First-principles data

HSE06//r2SCAN+rVV10 gives the removal of one surface atom as CCl2(g) on diamond(100)-(2×1) surface with H on both atoms of every dimer, one each, following adsorption of 2.0 HCl per nm² (1.01 nm² cell) (remark: not checked against measurements; a rebuilt layer, which a real surface needn't reach; an upper bound) a minimum removal energy over the sites sampled, any ligands coming from the surface of 6.25 eV. r2SCAN with half a core hole predicts that the O atom (of those within 4 Å) whose 1s level changes most at an O vacancy (charge 0) in amorphous InGaZnO_x (In/Ga/Zn molar ratio 10/1/1) (remark: such values missed their lab check; a learned potential made the glass; some sites may ionize in a larger cell; some sites aren't minima in HSE06; some sites include a lasting rearrangement of the glass) has a chemical shift of the O K-edge NEXAFS onset from the same atom's defect-free value, mean across the 4 sites with 2 In and 1 Ga in the first coordination shell of -0.61 eV, a per-atom defect-induced shift of the O K-edge onset, averaged over the 6 O sites coordinated by 3 In of -0.49 eV, a per-atom defect-induced shift of the O K-edge onset, averaged over the 8 O sites coordinated by 4 In of -0.54 eV, a shift in the centre of gravity of the O K-edge absorption with respect to the same atom in the absence of the defect, mean across 26 sites of -0.22 eV, a shift in the centre of gravity of the O K-edge absorption with respect to the same atom in the absence of the defect, minimum across 26 sites of -0.74 eV and a ΔE_centroid (O K-edge XAS, same atom with defect minus without, max over 26 sites) of 0.32 eV. PBEsol on HSE06 geometries gives F on O's site next to Mg on Al's site in θ-Al2O3 (C2/m) (charge -1, spin 1/2, on the O site with 3 Al at a mean 1.83 Å and the Al site with 6 O at a mean 1.93 Å, about C1 symmetry, nucleus: Al with 3 O at 1.77 to 1.80 Å and 1 F at 1.89 Å, with the most spin) (remark: this charge is never the stable one; the isotropic part lacks core polarization) a ²⁷Al isotropic hyperfine coupling constant of 539 MHz and a ²⁷Al anisotropic hyperfine constant b (A∥ = a + 2b) of 20.5 MHz. r2SCAN gives vanadium (V, which isn't a vacancy) on Zn's site in MgZn3Se4 (P-43m) (an ordered alloy) a Q_Bader(V), q = +1 of 1.43 e and a Q_Bader(V), q = 0 of 1.24 e. r2SCAN predicts that a Ga dangling bond (backed by three N) after H addition, near the Al2SiO5/GaN(0001) interface (0.8 Å into the GaN from interface 1, the Ga face, (0001), of GaN against Al2SiO5) (remark: one site in one model; a lower structure may be missing; not checked against measurements) has a passivation energy ΔE_pass w.r.t. molecular H2 at E_F − E_VBM = E_g/2 in GaN (< 0 if exothermic) of 0.23 eV. LAK ΔSCF on r2SCAN geometries gives a random atom in amorphous In-Ga-Zn oxide (In:Ga:Zn = 5:1:6) (defect-free) (remark: not checked against measurements; a learned potential made the glass) a mean shift in Ga 2p core-electron binding energy (ΔCEBE) across 14 sites, measured from the gallium average in the defect-free film of -0.02 eV, a Ga 2p core-level binding energy shift relative to the Ga average in the defect-free film (minimum over 14 sites) of -0.35 eV, a highest Ga 2p core-level shift among 14 sites, relative to the mean Ga 2p binding energy of the defect-free film of 0.40 eV, a 1σ scatter in ΔE_B(Ga 2p) over 14 sites of 0.20 eV, a mean shift in Ga 2p core-electron binding energy (ΔCEBE) across the 9 sites whose first coordination shell is 4 O, measured from the Ga average in the defect-free film of 0.00 eV and a mean shift in Ga 2p core-electron binding energy (ΔCEBE) across the 5 sites whose first coordination shell is 5 O, measured from the Ga average in the defect-free film of -0.07 eV. r2SCAN+rVV10 gives the band of the Hf-Cl stretch of Cl bonded to Co and Hf (one mode per cell) at the reacting site after the step HfCl4 → HfCl3* + Cl* on bare Co(0001) (0.8 nm² cell) (remark: not checked against measurements; the product may have lower forms) an infrared band strength per cell for out-of-plane polarisation of 2.6 km/mol. HSE06 predicts that F on C's site next to vanadium (V, which isn't a vacancy) on Si's site in 4H-SiC (P63mc) (4H polytype, charge +1, spin 3/2, on the hexagonal site of C and the quasi-cubic site of Si, about C1 symmetry, nucleus: Si with 3 C at 1.85 to 1.87 Å, 3.16 Å from the atom with the most spin) (remark: this charge is never the stable one; a state with opposed spins is lower; the ground state is unsure; the isotropic part lacks core polarization) has a ²⁹Si Fermi contact term of -84.7 MHz and a silicon-29 dipolar hyperfine coupling constant (A∥ − A_iso)/2 of -19.2 MHz. r2SCAN+rVV10 predicts that the reaction O-Zr(NEtMe)(OH)2* + H2O → O-Zr(OH)3* + HNEtMe (co-reactant's ligand exchange; following O-H* + Zr(NEtMe)4 → O-Zr(NEtMe)3* + HNEtMe and then O-Zr(NEtMe)3* + H2O → O-Zr(NEtMe)2(OH)* + HNEtMe and then O-Zr(NEtMe)2(OH)* + H2O → O-Zr(NEtMe)(OH)2* + HNEtMe; the grafted Zr is bonded to one O and one OH of the surface) on (101) surface of α-cristobalite SiO2 with 4.9 Q³ silanols per nm² (1.63 nm² cell) has a zero-point energy correction to the activation barrier from the adsorbed state of -0.07 eV, a ZPE correction to the TS energy (relative to separated reactants) of 0.01 eV, a ZPE correction to E_ads (before reaction) of 0.09 eV and a ZPE correction to the reaction energy from separated reactants to separated products of 0.07 eV. rev-vdW-DF2 predicts that the reaction Ir(Me-amd)(CO)2* → Ir(CH3NC(CH3)NCH2)(CO)2* + H* on Ir(111) precovered with 11.2 Al per nm² (1.61 nm² cell, Me-amd: N,N'-dimethylacetamidinate) (remark: this method missed its lab check on clean surfaces' barriers; the barrier may be far too high, as the path may not begin at the reactant's lowest pose; the search may have missed a lower arrangement of the layer; only an estimate, as no saddle converged; it binds differently on the clean surface) has a change in transition-state energy from the clean surface, with both energies relative to the gas of 0.29 eV. one-shot HSE06 on r2SCAN+rVV10 orbitals and geometries gives a free-standing (0001) film of 4 cation layers cut from hexagonal (P-3m1) La2O3 (indexed on a 3.9 × 3.9 × 6.1 Å cell, 2×2 cell, with 3 NH3 taken up on each face per 53 Å² cell) (remark: not checked against measurements; sensitive to the arrangement of H; the k-mesh can miss a band edge) an E_vac − E_VBM averaged over both surfaces of 4.71 eV. HSE06 predicts that a dangling bond of N3≡Ga• type near the SiO2 interface with both polar faces of Al0.25Ga0.75N (0.6 Å into the Al0.25Ga0.75N from interface 1, the metal face, (0001), of Al0.25Ga0.75N against SiO2, total charge 0, reaction: among the atoms of Ga• + H2S, a step that breaks Ga-O and S-H and forms Al-S, Ga-O and O-H) (remark: one path at one site in one model; not checked against measurements) has a ΔE_rxn of -0.20 eV.